{"formula": "TaAs", "sg": "I4₁md", "case": "(110) facet, thickness t = 7.3 Å", "xc": "MS2", "work function [eV]": 4.26}
{"formula": "Al₃P₂As", "sg": "P3m1", "case": "(11-20) facet, thickness t = 3.9 Å", "xc": "LDA", "remark": "doubtful: it includes the strain energy of another functional's geometry", "surface energy per unit area [J/m²]": 0.84}